DFT results

[r2SCAN meta-GGA] wurtzite zinc oxide (#186), nitrogen–fluorine complex (NO–FO), in its lowest form at each charge (remark: its two charges lie on unlike sites or axes; not checked against measurements): transition level above valence band (+1/0) = 0.29 eV, pressure coefficient of the transition level's height above the valence band (+1/0) = -6 meV/GPa, pressure coefficient of the transition level's depth below the conduction band (+1/0) = 17 meV/GPa
[dielectric-dependent range-separated hybrid r²SCAN] P_Se point defect in suspended monolayer InSe (remark: such values missed their lab check): transition level above valence band (+1/0) = 0.94 eV, transition level below conduction band (+1/0) = 2.24 eV, transition level relative to the vacuum level (+1/0) = -6.01 eV, transition level above valence band (0/-1) = 1.61 eV, transition level below conduction band (0/-1) = 1.57 eV, transition level relative to the vacuum level (0/-1) = -5.33 eV
[DD-r²SCAN] hafnium silicate (#141), vacancy–boron complex (VO–BSi), in its lowest form at each charge (remark: not checked against measurements): transition level above valence band (+1/0) = 5.60 eV, pressure coefficient of the transition level's height above the valence band (+1/0) = -1 meV/GPa, pressure coefficient of the transition level's depth below the conduction band (+1/0) = 26 meV/GPa
[r²SCAN+rVV10 with spin–orbit coupling] substitutional P on the Se site in freestanding 1T-ZrSe2 monolayer (remark: depends on the cell's size; one charge is never the lowest in HSE06 (negative U); such values missed their lab check): transition level above valence band (+1/0) = -0.46 eV, transition level below conduction band (+1/0) = 1.15 eV, transition level relative to the vacuum level (+1/0) = -6.29 eV
[rev-vdW-DF2] N interstitial impurity inside a free-standing octahedral (1T) SnSe2 monolayer (remark: the same atoms are lower as another defect; such values missed their lab check): transition level above valence band (0/-1) = 0.55 eV, transition level below conduction band (0/-1) = 0.16 eV, transition level relative to the vacuum level (0/-1) = -5.63 eV
[HSE06 hybrid DFT] monoclinic hafnium oxide, lithium replacing hafnium (LiHf), net spin 1 μB at charge -2 and 0 μB at charge -3 (remark: one charge is never the lowest (negative U)): transition level above valence band (-2/-3) = 1.40 eV, transition level below conduction band (-2/-3) = 4.32 eV
[DD-RSH-CAM] 3R-molybdenum disulfide (#160), germanium replacing sulfur (GeS), on the 3a site with 3 Mo neighbours at a mean 2.40 Å: transition level above valence band (-1/-2) = 0.84 eV, transition level below conduction band (-1/-2) = 0.54 eV
[HSE06 hybrid DFT] Si on B's site beside a vacancy of N in free-standing monolayer h-BN (remark: such values missed their lab check): transition level above valence band (+2/+1) = -1.12 eV, transition level relative to the vacuum level (+2/+1) = -7.69 eV, transition level above valence band (+1/0) = 1.04 eV, transition level relative to the vacuum level (+1/0) = -5.53 eV, transition level above valence band (0/-1) = 4.87 eV, transition level relative to the vacuum level (0/-1) = -1.70 eV
[DD-RSH-CAM + a hydrogenic model with r²SCAN's band mass] cubic perovskite strontium titanate, interstitial silicon (Si_i) (remark: a lower state may be missing; this method missed its lab check): transition level above valence band (+4/+3) = 4.25 eV, transition level below conduction band (+4/+3) = 0.02 eV, transition level above valence band (+3/+2) = 4.27 eV, transition level below conduction band (+3/+2) = 0.00 eV, transition level above valence band (+2/+1) = 4.27 eV, transition level below conduction band (+2/+1) = 0.00 eV
[r2SCAN meta-GGA] O interstitial in amorphous Ga-Zn-O (Ga:Zn = 2:1), at a site where it rests at charge 0 as a peroxide ion, with O bonded to Ga at 2.06 Å, Ga at 2.22 Å, and O bonded to Ga at 1.95 Å, Ga at 2.08 Å (remark: a learned potential made the glass; not checked against measurements, and a related check on crystals missed; one site in one model): transition level above valence band (0/-2) = 0.50 eV
[r²SCAN with HSE06 band edges] LiNbO3-type lithium tantalate, interstitial argon (Ar_i) (remark: the carriers may be the host's own; a lower state may be missing; the guest may have taken a host atom's site; an unsure finite-size correction; the host's gap is unsure; the carriers probably lie mostly on the host's atoms): transition level above valence band (+4/+3) = 1.04 eV, transition level below conduction band (+4/+3) = 4.40 eV
[HSE06 hybrid DFT] α-gallium oxide (#167), titanium replacing gallium (TiGa) (remark: less sure for a partly filled d or f shell; the host's gap may be too narrow; this method missed its lab check): transition level above valence band (+1/0) = 3.94 eV, transition level below conduction band (+1/0) = 0.70 eV